First-principles data

formula & symmetry & theory & result \\
\hline
La$_3$Ir$_2$Zn$_3$ & #63 & r2SCAN meta-GGA & DOS(E$_F$) (with SOC) 0.69 per eV per atom; atomisation energy per atom including spin-orbit effects 4.17 eV per atom \\
ordered MgHf$_{0.5}$Zr$_{0.5}$ & #11 & r2SCAN meta-GGA & DOS(E$_F$) (with SOC) 0.71 per eV per atom; atomisation energy per atom including spin-orbit effects 3.72 eV per atom \\
CaAu$_4$Bi$_4$ & #87 & r2SCAN+rVV10 & DOS(E$_F$) (with SOC) 0.11 per eV per atom \\
Sr$_3$Pd$_2$Sn$_3$ & #63 & r2SCAN meta-GGA & DOS(E$_F$) (with SOC) 0.75 per eV per atom \\
Pd$_5$AuP$_2$ & #71 & r2SCAN meta-GGA & DOS(E$_F$) (with SOC) 0.40 per eV per atom \\
Pd$_2$Te$_3$ & #166 & r2SCAN+rVV10 & DOS(E$_F$) (with SOC) 0.36 per eV per atom \\
Ca$_5$Al$_2$Sb & #140 & r2SCAN meta-GGA & DOS(E$_F$) (with SOC) 0.52 per eV per atom \\
Sc$_4$Sb$_3$Te & #65 & r2SCAN+rVV10 & DOS(E$_F$) (with SOC) 0.29 per eV per atom \\
Cs$_2$PaU$_3$O$_{12}$ & #166 & r2SCAN meta-GGA & DOS(E$_F$) (with SOC) 0.51 per eV per atom \\
TaCo$_4$Pd & #216 & r2SCAN meta-GGA & DOS(E$_F$) (with SOC) 1.03 per eV per atom \\
Cu$_2$AuSi & #25 & r2SCAN meta-GGA & DOS(E$_F$) (with SOC) 0.28 per eV per atom \\
TlAuBr$_3$ & #36 & r2SCAN+rVV10 & DOS(E$_F$) (with SOC) 0.11 per eV per atom \\
Hf$_2$RuSi$_2$ & #127 & r2SCAN meta-GGA & DOS(E$_F$) (with SOC) 0.30 per eV per atom; atomisation energy per atom including spin-orbit effects 6.42 eV per atom \\
Ti$_3$Ir$_2$CuGaAl$_2$ & #38 & r2SCAN meta-GGA & DOS(E$_F$) (with SOC) 0.30 per eV per atom \\
SrCaCuAu & #38 & r2SCAN meta-GGA & DOS(E$_F$) (with SOC) 0.60 per eV per atom \\
Sc$_3$NiPt$_2$ & #164 & r2SCAN meta-GGA & DOS(E$_F$) (with SOC) 0.60 per eV per atom; atomisation energy per atom including spin-orbit effects 5.51 eV per atom \\
Sc3Ir3Ge2Si & P-62m & r2SCAN meta-GGA & DOS(E$_F$) (with SOC) 0.26 per eV per atom \\
V$_6$AlSn & #200 & r2SCAN meta-GGA & DOS(E$_F$) (with SOC) 0.81 per eV per atom \\
Zr$_2$Be$_2$Tl & #65 & r2SCAN meta-GGA & DOS(E$_F$) (with SOC) 0.47 per eV per atom \\
Mn$_3$FeTe$_6$ & #146 & r2SCAN meta-GGA & DOS(E$_F$) (with SOC) 0.41 per eV per atom \\
Sr$_2$RhPd$_4$Sb$_3$ & #115 & r2SCAN meta-GGA & DOS(E$_F$) (with SOC) 0.72 per eV per atom \\
Sc$_4$RuPt$_3$ & #123 & r2SCAN meta-GGA & DOS(E$_F$) (with SOC) 0.49 per eV per atom; atomisation energy per atom including spin-orbit effects 5.84 eV per atom \\
Mg$_6$Pd$_2$Au & #136 & r2SCAN meta-GGA & DOS(E$_F$) (with SOC) 0.28 per eV per atom \\
La$_3$Pt$_2$Au$_3$ & #63 & r2SCAN meta-GGA & DOS(E$_F$) (with SOC) 0.49 per eV per atom \\